Simulation summary

A surface Ga atom (bonded to 3 O, and to N of the adsorbate; 1.9 Å below the adsorbate-free surface's top heavy atom) beside reacted Ti(NMe2)4 (split into C6H18N3Ti (on O and Zn) and C2H6N (on Ga)) on bare amorphous InGaZnO4 (coverage 0.86 per nm²) was studied in r2SCAN+rVV10 (remark: one small patch, and a learned potential made the glass; other products may be lower), where its distance from Ga to its nearest bonded O neighbour equals 1.82 angstrom, its longest Ga–O bond equals 1.88 angstrom and its surface–adsorbate Ga–N bond length equals 1.84 angstrom.